First-principles data

Q: What does r2SCAN give for Ta3FeRu2 in Cmmm, orthorhombic?
A: The net magnetic moment μ is 0.0 μ_B/atom.

Q: What does r2SCAN+rVV10 give for KCrP2SeS6 in C2?
A: The net magnetic moment μ is 0.0 μ_B/atom.

Task: estimate the r2SCAN result for CeMn2Si2 in I4/mmm.
Answer: net magnetic moment μ 0.2 μ_B/atom

Q: What does r2SCAN+U give for Na2Sc2MoO6 in C2/m, monoclinic?
A: The net magnetic moment μ is 0.2 μ_B/atom.

Task: estimate the r2SCAN result for La2CoCuGa in P21/m, monoclinic.
Answer: net magnetic moment μ 0.0 μ_B/atom

Task: estimate the r2SCAN result for Ca4ZnAl in P4/mmm, tetragonal.
Answer: net magnetic moment μ 0.1 μ_B/atom

Q: What does r2SCAN give for TiCr2Co9 in R3m, rhombohedral?
A: The net magnetic moment μ is 0.4 μ_B/atom.

Task: estimate the r2SCAN result for V2Ni9As in P4/mmm.
Answer: net magnetic moment μ 0.2 μ_B/atom